DFT results

1. NH2 adsorbed on bare tetragonal SrTiO3(001), TiO2-ended, coverage 0.83 per nm², intact: r²SCAN+rVV10 (remark: the real surface's reconstruction is left out) length of the shortest adsorbate-to-surface N-Ti bond 2.12 angstrom, largest N-H bond length change, adsorbed minus free molecule -0.010 angstrom
2. SiH2(NEt2)2 adsorbed on bare Ti(0001), coverage 0.64 per nm², reacted: split into SiC8H20N2 (on Ti) and 2 × H (on Ti), 1 Si-H and 1 C-H bonds opened: rev-vdW-DF2 length of the shortest adsorbate-to-surface N-Ti bond 2.18 angstrom